Calculated properties

Zirconium on the titanium site (site 2 of 2) in VNbTi₂O₈ (No. 1) (1 of 6 replaced) was studied in revPBE (remark: doubtful), where its net magnetic moment of the simulation cell (spin only) equals 6 μ_B.
A neutral molybdenum antisite on the selenium site (site 3 of 3) in Mo₄SSe₃Te₄ (No. 156) (48-atom simulation cell) was studied in rVV10 (remark: doubtful), where its net magnetic moment of the simulation cell (spin only) equals 0.110 μ_B and its largest atomic spin magnetic moment equals 0.039 μ_B.
Within optB88-vdW, sulfur on the phosphorus site (next to 3 B and 1 Ga) in GaBP₂ (No. 156) (+0.5% biaxial strain in the (0001) plane, 1/18 doping) (remark: doubtful: the moment doesn't fit the electron count, so bands are partly filled on this k-mesh) is found to have a net magnetic moment of the simulation cell (spin only) of 0.676 μ_B and a largest atomic spin magnetic moment of 0.167 μ_B.
Within HSE06, a neutral Mg-on-Sn antisite in MgSnN2 (R3m) (64-atom cell) is found to have a net magnetic moment of the simulation cell (spin only) of 2 μ_B and a largest atomic spin magnetic moment of 0.689 μ_B.
Phosphorus on the oxygen site (site 3 of 4) in orthorhombic TaLaO₄ (1 of 16 replaced) was studied in PBE, where its net magnetic moment of the simulation cell (spin only) equals 1 μ_B and its largest atomic spin magnetic moment equals 0.382 μ_B.
A neutral chlorine vacancy (site 1 of 2) in ordered NaCl₀.₈Br₀.₂ (No. 166) (30-atom simulation cell) was studied in LDA (remark: doubtful: the moment doesn't fit the electron count, so bands are partly filled on this k-mesh), where its net magnetic moment of the simulation cell (spin only) equals 0.778 μ_B and its largest atomic spin magnetic moment equals 0.133 μ_B.
Phosphorus on the oxygen site (6-fold site) in hexagonal La₂O₃ (No. 164) (+1.5% biaxial strain in the (0001) plane, 1/18 doping) was studied in PBE+D3(BJ), where its net magnetic moment of the simulation cell (spin only) equals 1 μ_B and its largest atomic spin magnetic moment equals 0.313 μ_B.
Germanium on the bismuth site in Al₂BiScO₆ (No. 146) (1 of 4 replaced) was studied in PBE, where its net magnetic moment of the simulation cell (spin only) equals 0.999 μ_B and its largest atomic spin magnetic moment equals 0.287 μ_B.
A neutral Ta vacancy in Li2TaNbO6 (R3) (40-atom cell) was studied in PBE, where its net magnetic moment of the simulation cell (spin only) equals 5 μ_B and its largest atomic spin magnetic moment equals 0.849 μ_B.
Neutral lithium at an interstitial site in BSbO₄ (No. 82) (24-atom simulation cell) was studied in LDA, where its net magnetic moment of the simulation cell (spin only) equals 0.941 μ_B and its largest atomic spin magnetic moment equals 0.177 μ_B.
Tin on the aluminum site in wurtzite AlN (1 of 18 replaced) was studied in LDA, where its net magnetic moment of the simulation cell (spin only) equals 0.926 μ_B and its largest atomic spin magnetic moment equals 0.144 μ_B.
Within r2SCAN, a neutral Sr vacancy in Sr2MnO4 (I4/mmm) (28-atom cell) is found to have a net magnetic moment of the simulation cell (spin only) of 0.004 μ_B and a largest atomic spin magnetic moment of 2.671 μ_B.
Within PBE+D3(BJ), arsenic on the sulfur site in ordered GaSe₀.₅S₀.₅ (No. 186) (-1.5% biaxial strain in the (0001) plane, 1/8 doping) (remark: doubtful: the moment doesn't fit the electron count, so bands are partly filled on this k-mesh) is found to have a net magnetic moment of the simulation cell (spin only) of 0.556 μ_B and a largest atomic spin magnetic moment of 0.064 μ_B.
Within PBE+D3(BJ), chlorine on the sulfur site (site 1 of 2) in ordered AlSe₀.₅S₀.₅ (No. 160) (1 of 8 replaced) (remark: doubtful: the moment doesn't fit the electron count, so bands are partly filled on this k-mesh) is found to have a net magnetic moment of the simulation cell (spin only) of 0.876 μ_B and a largest atomic spin magnetic moment of 0.041 μ_B.
Within PBE, tellurium on the iodine site (5-fold site) in Cu₂CsI₃ (No. 63) (1 of 12 replaced) is found to have a net magnetic moment of the simulation cell (spin only) of 1 μ_B and a largest atomic spin magnetic moment of 0.158 μ_B.
Within PBEsol, gallium on the magnesium site in wurtzite MgTe (5.56% Ga-doped) (remark: doubtful) is found to have a net magnetic moment of the simulation cell (spin only) of 0.498 μ_B and a largest atomic spin magnetic moment of 0.115 μ_B.
A neutral I vacancy in PI3 (R-3) (32-atom cell) was studied in PBE+D3(BJ), where its net magnetic moment of the simulation cell (spin only) equals 0.999 μ_B and its largest atomic spin magnetic moment equals 0.330 μ_B.
Within PBE, Ge substituting for B (site 1 of 2) in beta-LaSc3B4O12 (R32) (25% Ge) is found to have a net magnetic moment of the simulation cell (spin only) of 1 μ_B and a largest atomic spin magnetic moment of 0.528 μ_B.
Phosphorus on the carbon site in SiC (No. 119) (+1% biaxial strain in the (001) plane, 1/16 doping) was studied in mBJ (remark: doubtful), where its net magnetic moment of the simulation cell (spin only) equals 0.336 μ_B and its largest atomic spin magnetic moment equals 0.003 μ_B.
Within PW91, bismuth on the titanium site in ilmenite-type TiZnO₃ (1 of 8 replaced) is found to have a net magnetic moment of the simulation cell (spin only) of 0.971 μ_B and a largest atomic spin magnetic moment of 0.131 μ_B.
A neutral oxygen vacancy (next to 1 Mo) in ordered Mo₀.₅W₀.₅O₃ (No. 99) (32-atom simulation cell) was studied in PBEsol, where its net magnetic moment of the simulation cell (spin only) equals 0.000 μ_B and its largest atomic spin magnetic moment equals 0.000 μ_B.
Within PBEsol, Fe substituting for Pd in Sr2PdO3 (Immm) (1 in 5) (remark: doubtful: the moment doesn't fit the electron count, so bands are partly filled on this k-mesh) is found to have a net magnetic moment of the simulation cell (spin only) of 3.778 μ_B and a largest atomic spin magnetic moment of 2.490 μ_B.
Within PBE, hafnium on the yttrium site in NbYO₄ (No. 4) (1 of 4 replaced) (remark: doubtful: the moment doesn't fit the electron count, so bands are partly filled on this k-mesh) is found to have a net magnetic moment of the simulation cell (spin only) of 0.778 μ_B and a largest atomic spin magnetic moment of 0.262 μ_B.
Germanium on the phosphorus site in wurtzite GaP (1 of 18 replaced) was studied in HSE06 (remark: doubtful), where its net magnetic moment of the simulation cell (spin only) equals 1 μ_B.
Molybdenum on the tungsten site in D019 Co₃W (1 of 6 replaced) was studied in PBE, where its net magnetic moment of the simulation cell (spin only) equals 5.507 μ_B and its largest atomic spin magnetic moment equals 0.381 μ_B.
Within rev-vdW-DF2, tellurium on the bromine site (site 3 of 3) in NbBr₄ (No. 12) (4.17% Te-doped) is found to have a net magnetic moment of the simulation cell (spin only) of 0.998 μ_B and a largest atomic spin magnetic moment of 0.642 μ_B.
A neutral fluorine vacancy in perovskite MgKF₃ (No. 221) (40-atom simulation cell) was studied in PW91 (remark: doubtful), where its net magnetic moment of the simulation cell (spin only) equals 0.000 μ_B and its largest atomic spin magnetic moment equals 0.000 μ_B.
Within r2SCAN, a neutral Sc vacancy (6-fold site) in Sc2GaAlO6 (Cm) (30-atom cell) is found to have a net magnetic moment of the simulation cell (spin only) of 3 μ_B and a largest atomic spin magnetic moment of 0.734 μ_B.
Within PBEsol, a neutral potassium antisite on the magnesium site in Mg₂KRbF₆ (No. 123) (30-atom simulation cell) is found to have a net magnetic moment of the simulation cell (spin only) of 1 μ_B and a largest atomic spin magnetic moment of 0.108 μ_B.
A neutral aluminum antisite on the arsenic site in zincblende AlAs (No. 216) (54-atom simulation cell) was studied in PBE (remark: doubtful), where its net magnetic moment of the simulation cell (spin only) equals 2 μ_B.
Within PBE, chlorine on the oxygen site (site 3 of 10) in ScYSiO₅ (No. 5) (1 of 20 replaced) is found to have a net magnetic moment of the simulation cell (spin only) of 1 μ_B and a largest atomic spin magnetic moment of 0.488 μ_B.
Within PBE, copper on the zinc site in ZnCdMgO₃ (No. 156) (1 of 4 replaced) is found to have a net magnetic moment of the simulation cell (spin only) of 1 μ_B and a largest atomic spin magnetic moment of 0.586 μ_B.